First-principles data

B3LYP-D4/C-PCM run on the second transition state in the aqueous cleavage of the In-As bond of InCl2(H2O)-AsH2 (a cluster model of InAs) by HCl, 3 further explicit waters, etchant at 1 mol/L, its parts already together, a path on which the metal first binds the new group; at this point: H transfer finished: distance between the central In and the leaving As = 2.592 angstrom, modulus of the imaginary frequency ωi = 755 cm⁻¹
LAK on r2SCAN geometries run on amorphous indium gallium zinc oxide with an atomic ratio of In:Ga:Zn = 5:1:3, O atom (bonded to 4 In; 3.05 Å from the defect) at an O vacancy holding one H (charge +1; as H on metal; the missing O was bonded to 3 In and 1 Zn; nearest metals In at 2.0 Å, In at 2.4 Å, In at 2.5 Å, Zn at 2.9 Å and In at 3.4 Å) (remark: such values missed their lab check; a learned potential made the glass; the structure isn't a minimum in HSE06) finished: ¹⁷O quadrupole coupling constant (C_Q) = 3.07 MHz
optB88-vdW//rev-vdW-DF2 run on the reaction COOH* → COH* + O* on Rh(211) (remark: the same calculation in rev-vdW-DF2 missed its lab check) finished: reaction barrier measured from the adsorbed reactant = 1.41 eV
ωB97X-D3(BJ) run on gaseous OsOF, name: fluorooxoosmium finished: harmonic frequency 1 of 4 (lowest to highest) = 80 cm⁻¹, harmonic frequency 2 of 4 (lowest to highest) = 84 cm⁻¹, harmonic frequency 3 of 4 (lowest to highest) = 694 cm⁻¹, harmonic frequency 4 of 4 (lowest to highest) = 1141 cm⁻¹
optB88-vdW//rev-vdW-DF2 run on reaction RuCp(CO)* → Ru(CO)* + (Cp)* on Ru(10-15) (remark: this method puts whole depositions too far uphill) finished: surface reaction energy ΔE, each adsorbate in its own cell = 0.21 eV
HSE06 run on alpha-aluminum(III) oxide (space group R3̄c), As_Al defect, charge +1, spin 1/2, about C3 symmetry, nucleus: As with 6 O at 1.93 to 2.00 Å, part of the defect and with the most spin (remark: this charge is never the stable one; the isotropic part lacks core polarization; in a test radical the isotropic part was over 25% off the all-electron value) finished: Fermi contact hyperfine constant of ⁷⁵As = 8401 MHz, ⁷⁵As anisotropic hyperfine constant b (A∥ = a + 2b) = 2.82 MHz
rev-vdW-DF2//r2SCAN+rVV10 run on Cl₂ adsorbed on fluorinated monoclinic HfO₂(001) with 7.6 bridging F per nm², adsorbed as the whole molecule, 0.95 per square nanometre (remark: not checked against measurements; one of several forms of this termination; the surface is metastable, as it has a lower form) finished: ΔE_ads (negative means binding) = -0.53 eV
CCSD(T)//ωB97X-D3(BJ) run on gas-phase dissociative electron attachment e⁻ + Sn(OH)(OiPr) → Sn(OiPr) + OH⁻ (remark: not checked against measurements) finished: reaction threshold energy from thermochemistry at 0 K = 2.36 eV
transition-state theory on HSE06-D3(BJ)//r2SCAN+rVV10 run on a-Si₃N₄ slab terminated by NH₂ (4.3 nm⁻²) and NH (4.3 nm⁻²), dimethylbis(methylcyclopentadienyl)hafnium adsorbed on a full inhibitor layer of acetylacetone (enol) (bound by Hacac + NH2* → C5H7O2* + NH3; 3.4 per nm²), less one molecule per cell,, supercell area 1.16 nm², p_gas = 10 Pa (remark: not checked against measurements; one patch of a glass that a learned potential made; the slab has a lower form; with estimated vibrations) finished: log10 of the equilibrium fractional coverage of the molecular (non-dissociated) precursor state at 250 °C, ignoring its reactions = -6.4
r2SCAN run on amorphous indium gallium zinc oxide with an atomic ratio of In:Ga:Zn = 1:3:2, O atom (bonded to 2 Ga and 1 Zn; 2.91 Å from the defect) at an O vacancy holding two H (charge 0; as two H on metals; the missing O was bonded to 2 In and 1 Ga; nearest metals In at 1.8 Å, Ga at 1.8 Å, In at 2.3 Å, Ga at 3.1 Å and Ga at 3.2 Å) (remark: not checked against measurements; a learned potential made the glass; with the core hole its sign may differ) finished: initial-state O 1s core-level shift (CLS) from the mean O binding energy in the defect-free film = -0.46 eV, initial-state O 1s core-level shift (CLS) from the same atom's binding energy in the pristine structure = 0.10 eV
detailed balance with unit sticking on rev-vdW-DF2 run on Co(tmeda)Cl2 adsorbed on Si-terminated CoSi2(111), tmeda: tetramethylethylenediamine (remark: this method missed its lab check on binding energies; some starts fell apart, so it may be short-lived) finished: log10 k_des (s⁻¹) at 200 °C = -2.5, log10 k_des (s⁻¹) at 300 °C = 1.0, log10 k_des (s⁻¹) at 400 °C = 3.4
ωB97M-V//PBE0-D3(BJ) run on gas-phase reaction InEtCl2 → InHCl2 + C2H4 (remark: not checked against measurements) finished: reaction enthalpy ΔHr at T = 298 K = 111.6 kJ/mol, free energy change ΔG for the reaction at 298 K, 1 bar = 69 kJ/mol, free energy change ΔG for the reaction at 500 K, 1 bar = 38 kJ/mol, free energy change ΔG for the reaction at 700 K, 1 bar = 7 kJ/mol
B3LYP-D4/C-PCM run on intermediate in the aqueous cleavage of the Ge-H bond of GeF3-H by F⁻, 3 further explicit waters, etchant at 1 mol/L, associative path; at this point: adduct finished: distance between the central Ge and the leaving H = 1.523 angstrom, d(Ge–O) of the new bond = 1.808 angstrom, angle of the new bond relative to the bond to the leaving group = 127 degrees
rev-vdW-DF2//r2SCAN+rVV10 run on clean Cu(111), reaction HfI4 → HfI3* + I* at a full inhibitor layer of ethanol (bound by EtOH → C2H5O* + ½ H2; 4.7 per nm²), 1.48 nm² surface unit cell (remark: not checked against measurements; from a constrained structure, not a true saddle; includes a rearrangement of the surface; the inhibitors move aside, over an unknown barrier) finished: transition-state level, with the zero of energy at the separated reactants = -1.26 eV, transition-state destabilization by the inhibitor (positive if raised), inhibited minus uninhibited surface at their respective best sites = 0.72 eV
r2SCAN run on amorphous In-Ga-Zn oxide (In:Ga:Zn = 1:1:4), In atom (bonded to 5 O; 3.82 Å from the defect) at an O vacancy (charge 0; the missing O was bonded to 4 Zn; nearest metals Zn at 1.5 Å, Zn at 1.8 Å, Zn at 1.9 Å, Zn at 2.8 Å and Zn at 3.3 Å) (remark: such values missed their lab check, which had only other elements; a learned potential made the glass) finished: ¹¹⁵In nuclear quadrupole coupling constant (C_Q) = 246 MHz, electric-field-gradient (EFG) asymmetry η = 0.32
HISS run on Si dangling bond (three O back bonds) near the interface of SiO₂ with the polar faces of 4H-SiC, 4.6 Å into the amorphous SiO2 from interface 1, the Si face, (0001), of 4H-SiC against SiO2, total charge 0, reaction: Si• + HCl → Si-Cl + H (remark: one path at one site in one model; a higher saddle may be missing; not checked against measurements) finished: activation barrier in the forward direction = 0.43 eV, reverse barrier = 0.73 eV